Simulation summary

Calculations on CH<sub>2</sub>F<sub>2</sub> on clean NiAl(110) (molecular adsorption, coverage 1.08 nm⁻²) with r2SCAN+rVV10 yield a nearest nonbonded approach of adsorbate F to surface Al of 3.10 Å, a largest change in carbon-fluorine bond length on adsorption of 0.005 Å and a largest change in carbon-hydrogen bond length on adsorption of 0.002 Å.